Calculated properties

Crystal, Space group, System, Method, Remark, Result
"SiO2(101) (α-cristobalite, 4.9 single silanols/nm²)", -, "band of the Si-O stretch of OH bonded to Si (mixed with the motion of the slab's own bonds; bend of OH bonded to Si; the lower in wavenumber of 2 such; one mode per cell) at the reacting site after the step O-HfI3* + H → O-HfI2* + HI (earlier: HfI4 binds at O-H and loses I as HI), 1.6 nm² cell", r²SCAN+rVV10, "not checked against measurements; the product may have lower forms; less sure, as it couples to atoms that were held", "infrared intensity (per cell, field normal to the surface) 23 km/mol"
amorphous Ga-Zn oxide (Ga:Zn = 2:1), -, "Ga atom (bonded to 4 O; 2.00 Å from the defect) at an O vacancy (charge +2; the missing O was bonded to 2 Ga and 1 Zn; nearest metals Ga at 2.0 Å, Ga at 2.3 Å, Zn at 2.5 Å, Ga at 3.1 Å and Ga at 3.4 Å)", DFT (r2SCAN), "not checked against measurements; a learned potential made the glass; includes a lasting rearrangement of the glass; without the cell's charged background, about 0.2 eV higher per unit of positive charge; with the core hole its sign may differ", initial-state Ga 1s binding-energy shift (relative to its element's mean in the defect-free film) 0.53 eV; initial-state Ga 1s binding-energy shift (relative to the same atom without the defect) 0.40 eV
NiSi, Pnma, "As-F pair (As on Si's site and F off-centre on a vacant Si site), MnP type structure, 96-site supercell, 2.76 Å apart, on lattice sites 3.16 Å apart, sharing 2 host neighbours, F beside 3 Ni", DFT (r2SCAN), "not checked against measurements; may include binding to the vacancy beside F; the interaction reaches far, so further shells and periodic images may matter", binding energy (positive if they attract) 0.159 eV
amorphous InGaZnO_x (In/Ga/Zn molar ratio 1/3/6), -, "O atom (bonded to 1 Ga and 2 Zn; 2.99 Å from the defect) at interstitial H (charge -1; as H on metal; nearest metals Zn at 1.7 Å, Ga at 1.7 Å, Zn at 2.5 Å, Zn at 2.9 Å and Zn at 3.1 Å)", HSE06 on r²SCAN geometries, such values missed their lab check; a learned potential made the glass; usually not the lowest form at this charge, quadrupole coupling C_Q of ¹⁷O 4.84 MHz
clean Ru(10-10), -, "etch step SF6(g) → 2 F (each on 2 Ru) + SF4 (on 1 Ru), where the SF4 is held only through its F, with no bond from its S to the surface (SF6 breaking its S-F bond), 0.92 nm² cell", r²SCAN+rVV10, its electronic state is in doubt; r2SCAN+rVV10's magnetism here may be an artefact, zero-point correction to the activation barrier (from the adsorbed state) -0.10 eV; zero-point correction to the adsorption energy before reaction 0 eV
amorphous InGaZnO_x (In/Ga/Zn molar ratio 5/1/6), -, "O atom (bonded to 3 In; to 4 In without the defect; 3.89 Å from the defect) at an O vacancy holding two H (charge +2; as one H on metal and a hydroxyl; the missing O was bonded to 1 In and 2 Zn; nearest metals Zn at 1.9 Å, Zn at 2.0 Å, In at 2.2 Å, Zn at 2.7 Å and Zn at 3.1 Å)", LAK on r²SCAN geometries, such values missed their lab check; a learned potential made the glass, quadrupole coupling C_Q of ¹⁷O 3.27 MHz
aqueous-phase hydrolysis of the Si-O linkage by H3O⁺ in the SiF3-OSiH3 cluster representing SiO2, -, "4 further explicit waters, etchant at 1 mol/L, associative path", LC-ωPBE-D3(BJ)/SMD//B3LYP-D4, "this method missed its lab check; probably too high, as the hydronium must stay beside the bond", "Gibbs energy barrier at 25 °C (largest rise from the reactants or any minimum reached first) 53.7 kJ/mol; log10 of the Eyring rate per bond in s⁻¹ (25 °C, 1 mol/L of etchant) 3.4"
"pyridine adsorbed on AlN(0001), with three F for every four top Al atoms", -, "coverage 1.00 per nm², intact", rev-vdW-DF2//r²SCAN+rVV10, not checked against measurements; the slab has an unscreened polarization field; a bond of the surface opens, adsorption energy (negative if bound) -2.10 eV
β-Si3N4(0001) surface with 6.0 NH2/nm² and 6.0 NH/nm², -, "reaction N-SiH(NMe2)2* + NH2 → N-SiH(NMe2)(NMeCH2)* + NH3 (hydrogen abstraction by a radical; following N-H* + SiH(NMe2)3 → N-SiH(NMe2)2* + HNMe2; the grafted Si is bonded to one NH of the surface), 1.50 nm² cell", r²SCAN+rVV10, so low a frequency is only rough, lower bound on the transition state's imaginary frequency 115 cm-1
Ti(C2O4)3²⁻ (aq), -, "octahedral, singlet, ligand bound by 6 carboxyl O; ligand, in any protonation state: oxalate", ωB97M-V/SMD//B3LYP-D4 with 12 explicit outer waters, -, total intrinsic atomic orbital charge on the outer waters -0.35 e
4H-SiC, P63mc, "O(i)-Si(C), 4H polytype, charge -1, spin 1/2, on the hexagonal site of C, about Cs symmetry, nucleus: Si with 1 O at 1.82 Å, 3 C at 1.89 to 1.90 Å and 1 Si at 2.24 Å, 2.24 Å from the atom with the most spin", hybrid DFT (HSE06), this charge is never the stable one, net spin on the atom (in its Voronoi cell) 0.163 electrons; net s spin on the atom (in its PAW sphere) 0.009 electrons; net p spin on the atom (in its PAW sphere) 0.063 electrons; net d spin on the atom (in its PAW sphere) 0.015 electrons
"GaN(10-10) terminated by one NH2 per top Ga and one H per top N, loaded with 2.0 HF/nm²", -, "reaction HF(g) → HF(surface, split or whole), 0.99 nm² cell", r²SCAN+rVV10, not checked against measurements, mean reaction energy (from zero up to this coverage) -1.47 eV; mean reaction energy (from 1.0 per nm² up to this coverage) -1.51 eV
reaction Rh(acac)(cod)* → Rh(cyclo[CH2CH2CHCHCH2CHCHCH])(acac)* + H* on Rh(211) precovered with 7.9 NH per nm², -, "1.78 nm² cell, acac: acetylacetonate, cod: 1,5-cyclooctadiene", rev-vdW-DF2, this method missed its lab check on clean surfaces' barriers; the surface itself rearranges; the clean surface was searched harder than the layer; it binds differently on the clean surface, "energy of the transition state less that on the clean surface, both relative to the gas 3.16 eV"
interstitial O in amorphous In-Ga-Zn oxide (In:Ga:Zn = 3:2:1), -, "at a site where it rests at charge 0 as a peroxide ion, with O bonded to In at 2.11 Å, In at 2.34 Å, In at 2.56 Å, and O bonded to In at 2.17 Å, In at 2.26 Å, In at 2.31 Å", HSE06 (relaxed in HSE06), "a learned potential made the glass; not checked against measurements, and a related check on crystals missed; one site in one model; includes a lasting rearrangement of the glass", transition level below conduction band (0/-1) 0.75 eV
m-ZrO2, -, "Ta(Zr)-N(O), charge -1, spin 1/2, on the O site with 4 Zr at a mean 2.21 Å, about C1 symmetry, nucleus: O with 3 Zr at 2.15 to 2.28 Å and 1 Ta at 2.26 Å, 2.26 Å from the atom with the most spin", DD-PBE0 on HSE06 geometries, -, isotropic ¹⁷O hyperfine coupling a 0.35 MHz; axial ¹⁷O hyperfine coupling b (A∥ = a + 2b) -3.15 MHz; quadrupole coupling eQVzz/h of ¹⁷O 0.81 MHz; net spin on the atom (in its Voronoi cell) 0.030 electrons
palladium interstitial in amorphous Ru50Ti50, -, "relaxed from the largest voids, mean over sites", DFT (r2SCAN), a learned potential made the glass, Bader charge of Pd (at rest) -1.04 e; Bader volume of Pd (at rest) 19.0 Å³; magnetic moment of Pd (at rest) 0 μB; distance from Pd to its nearest atom (at rest) 2.47 Å
single Ni adatom on the Nb(100) surface, -, -, r²SCAN+rVV10, this method missed its lab check on metal adatoms, adsorption energy from the free atom (negative if bound) -4.953 eV
"heavily beryllium-doped BP (F-43m, 1.3×10²¹ dopant atoms/cm³ on 3.12% of the boron sites)", -, "periodic array of neutral dopants, at the undoped r2SCAN lattice, no spin-orbit coupling", DFT (r2SCAN), the same calculation in HSE06 missed its lab check, calculated change in the band gap on doping (between the host-like band edges) -0.069 eV
AlH(CH3)2* → Al(CH3)2* + H* on Al/Ni-terminated NiAl(110) with 1.2 iPr-dad per nm², -, "1.64 nm² cell, iPr-dad: 1,4-diisopropyl-1,4-diazabutadiene", rev-vdW-DF2, this method puts whole depositions too far uphill, reaction energy (each species adsorbed separately) -0.15 eV
cubic GaAs, F-43m, "Mn substituting for Ga at the Ga-core 60° perfect dislocation, Burgers vector 1/2⟨110⟩, line along ⟨110⟩, glide plane (111), core structure: glide set, with a 5/7 ring and a single period, one defect per 16.0 Å of line", DFT (r2SCAN), this method missed its lab check in Si, "binding energy to the dislocation (positive if they attract, charge 0) 0.58 eV"
clean GaAs(110) with its in-plane lattice constants changed by +3.0%, -, "neutral Al atom on Ga's site, 1.44 nm² cell", RPBE//r²SCAN+rVV10, r2SCAN+rVV10 missed its lab check, segregation energy from the sixth atomic layer to the top atomic layer (negative if favourable) 0.25 eV; segregation energy from the sixth atomic layer to the second atomic layer (negative if favourable) -0.03 eV; segregation energy from the sixth atomic layer to the third atomic layer (negative if favourable) 0.00 eV; segregation energy from the sixth atomic layer to the fourth atomic layer (negative if favourable) 0.00 eV
PbZrO3, Pbam, "W on Pb's site, on the 4h site with 8 O neighbours at a mean 2.73 Å", DFT (r2SCAN), this charge state isn't settled, "distance from the W atom to its nearest neighbour, O (charge +4) 1.85 Å; displacement of the W atom from the lattice site (charge +4) 0.52 Å; distance from the W atom to its nearest neighbour, O (charge +2) 2.01 Å; displacement of the W atom from the lattice site (charge +2) 0.79 Å; distance from the W atom to its nearest neighbour, O (charge -1) 2.04 Å; displacement of the W atom from the lattice site (charge -1) 1.35 Å"
amorphous In-Ga oxide (In:Ga = 1:5), -, "H atom (of a hydroxyl; nearest O at 0.982 and 1.81 Å; its O has Ga at 1.95 Å (which has 4 O), In at 2.23 Å (6 O); H at 2.26 Å) at an O vacancy holding two H (charge +2; as one H on metal and a hydroxyl; the missing O was bonded to 1 In and 2 Ga; nearest metals Ga at 1.8 Å, Ga at 1.9 Å, In at 2.3 Å, Ga at 3.1 Å and Ga at 3.3 Å)", HSE06 on r²SCAN geometries, "such values missed their lab check, which had only other elements; a learned potential made the glass", quadrupole coupling C_Q of ²H 0.238 MHz; field-gradient asymmetry η 0.08
conversion of one adsorbed N2H4 to 2 adsorbed NH2 species on the iridium (111) surface precovered by CO at an areal density of 7.8 per nm², -, 1.03 nm² cell, r²SCAN+rVV10//rev-vdW-DF2, "the same calculation in rev-vdW-DF2 missed its lab check on clean surfaces' barriers; the layer rearranges into a higher form than its reference, and a lower one may exist; any barrier to entering the layer is left out; the saddle is mainly another motion than the bond's breaking", energy of the transition state relative to the gas-phase reactant -1.03 eV